Computed values

transition-state theory on ωB97M-V//r2SCAN+rVV10 predicts that tetrakis(dimethylamido)hafnium adsorbed on a full inhibitor layer of bis(dimethylamino)dimethylsilane (bound by SiMe2(NMe2)2 + H* → SiC4H12N* + C2H7N; 2.1 per nm²) on amorphous SiO2 with 4.1×10¹⁴ OH/cm² (1.45 nm² cell) (remark: not checked against measurements; one patch of a glass that a learned potential made; the slab has a lower form; with estimated vibrations) has a common logarithm of k_des in s⁻¹ for the molecularly adsorbed species leaving intact at 150 °C of 10.3 and a common logarithm of k_des in s⁻¹ for the molecularly adsorbed species leaving intact at 250 °C of 12.0.

harmonic transition-state theory on rev-vdW-DF2 gives Cp(ads) → cyclo[CCHCHCHCH](ads) + H(ads) on the Si-terminated (111) surface of NiSi2 (remark: this method missed its lab check on barriers) a log10 of the forward rate coefficient in s⁻¹ at 200 °C of -0.6, a log10 of the forward rate coefficient in s⁻¹ at 300 °C of 1.6, a log10 of the forward rate coefficient in s⁻¹ at 400 °C of 3.2 and a log10 of the site-normalized backward rate constant in s⁻¹ at unit coverages, 300 °C of 2.6.

DFT-r2SCAN gives an In atom (with a share of the trapped electrons; neighbours O at 2.15, 2.19 and 2.35 Å; H at 2.09 Å; nearest metal In at 2.75 Å; 1.44 Å from the defect) at an O vacancy holding one H (charge -1; as H on metal; the missing O was bonded to 3 In; nearest metals In at 1.4 Å, In at 2.1 Å, In at 2.3 Å, Zn at 2.9 Å and Zn at 3.3 Å) in amorphous indium gallium zinc oxide with an atomic ratio of In:Ga:Zn = 4:2:3 (remark: not checked against measurements; a learned potential made the glass; it may ionize in a larger cell; metals trap two of the electrons, and in HSE06 such forms are almost never as stable as charge +1; without the cell's charged background, about 0.2 eV higher per unit of positive charge; with the core hole its sign may differ) an initial-state In 1s core-level binding energy shift relative to the In average in the defect-free film of 0.46 eV and an initial-state In 1s core-level shift (CLS) from the same atom's binding energy in the pristine structure of 0.06 eV.

ωB97M-V//ωB97X-D3(BJ) predicts that electron-induced dipolar dissociation (DD) of an isolated GaH molecule into Ga⁺ and H⁻ (remark: not checked against measurements) has a 0 K thermochemical threshold energy of 7.95 eV.